crystal & space group & case & method & remark & enthalpy of formation [eV/atom] \\
\hline
WSSe & R3m & sheet, 1 layer & SCAN & doubtful: it includes the strain energy of another functional's geometry & -0.7 \\